Calculated properties

| Compound | Space group | Functional | Shear modulus [GPa] | Young's modulus [GPa] | experiment |
|---|---|---|---|---|---|
| SnPbMn6 | P-6m2, hexagonal | DFT-r2SCAN | 37 | 94 | - |
| CrVB2 | Amm2, orthorhombic | DFT-r2SCAN | 236.9 | 564 | - |
| Ba3B19O7 | C2 | DFT-r2SCAN | 129 | 301 | - |
| NiLiO2 | I41/a, tetragonal | r2SCAN+U | 86 | 213 | - |
| Mo2MnRu3Al2 | Pn-3m | DFT-r2SCAN | 99 | 259 | - |
| SbAs | R-3m | r2SCAN+D4 | 18 | 44 | - |
| Mn2Co5Sn | Amm2 | DFT-r2SCAN | 97 | 247 | - |
| CsCe(CN2)2 | C2/c | DFT-r2SCAN | 9 | 25 | - |
| InGd3O6 | R-3, rhombohedral | DFT-r2SCAN | 55 | 147 | - |
| Be4Ge5As6Po | F-43m, cubic | DFT-r2SCAN | 54 | 130 | - |
| Cr2MnMgGd4O12 | P-1, triclinic | DFT-PBEsol | 93 | 239 | - |
| S | Pnnm | r2SCAN+D4 | 4 | 12 | S (Fddd): Young's modulus = 19.5 GPa; S (orthorhombic, Fddd): shear modulus = 5.3 GPa (single crystal, 298 K, isotropic average) |
| MoScMnO4 | Imma, orthorhombic | r2SCAN+U | 52 | 142 | - |
| In2BaSb2 | R-3m, rhombohedral | r2SCAN+rVV10 | 23 | 58 | - |
| monazite-type CaSeO4 | - | DFT-r2SCAN | 34 | 87 | - |
| HgTi2Te4 | Fd-3m | DFT-r2SCAN | 16 | 43 | - |
| TcTiO4 | Cmmm, orthorhombic | DFT-r2SCAN | 102 | 269 | - |
| Ni4Co3MnGe4 | Pnnm, orthorhombic | DFT-r2SCAN | 48 | 130 | - |
| ZnIrMoS4 | Imm2 | DFT-r2SCAN | 44 | 116 | - |
| Ti5Cd3N4 | P63/mmc, hexagonal | DFT-r2SCAN | 89.5 | 223 | - |
| InAlBi2 | P2/m | r2SCAN+rVV10 | 17 | 43 | - |
| FeTlTe2 | Fdd2, orthorhombic | r2SCAN+rVV10 | 11 | 28 | - |
| ZnMg3Cu2O6 | C2/m, monoclinic | DFT-r2SCAN | 83 | 212 | - |
| Al2CO | I-42d, tetragonal | DFT-r2SCAN | 89 | 227 | - |